Simulation summary

Within r²SCAN, sodium interstitial at an a-type edge dislocation threading along [0001] in GaN (gallium mononitride) (P6_3mc) (Burgers vector 1/3⟨11-20⟩, line along [0001], glide plane (1-100), core structure: 5/7 ring, one defect per 10.4 Å of line) is found to have a distance from Na to its nearest atom (in the bulk, charge +1) of 2.13 Å and a Löwdin charge of Na (in the bulk, charge +1) of 0.87 e.